Calculated properties

Calculations on BaAgAs in P4/nmm with r2SCAN+rVV10 yield a magnetic moment per atom of 0.00 Bohr magnetons per atom.

With r²SCAN, we obtain for dysprosium platinum germanide (DyPtGe2) in Immm (remark: 4f moments left out) a magnetic moment per atom of 0.00 Bohr magnetons per atom.

With r2SCAN+rVV10, we obtain for La2CI2 in R-3m a magnetic moment per atom of 0.00 Bohr magnetons per atom.

With r2SCAN+rVV10, we obtain for lithium thorium telluride (LiTh2Te3) in P-3m1 a magnetic moment per atom of 0.00 Bohr magnetons per atom.

Calculations on Hf3Ta in Fm-3m with r²SCAN yield a magnetic moment per atom of 0.04 Bohr magnetons per atom.

With PBE, we obtain for Ba2Y2Rh7 in P-3m1 a magnetic moment per atom of 0.00 Bohr magnetons per atom.

With r2SCAN+rVV10, we obtain for hafnium tin oxide (HfSnO4) in Cmmm a magnetic moment per atom of 0.00 Bohr magnetons per atom.

Calculations on tripotassium phosphate in Pnma with r²SCAN yield a magnetic moment per atom of 0.00 Bohr magnetons per atom.